PBE gives Heusler AlNi2Ta a formation energy from the elements of -0.46 eV per atom.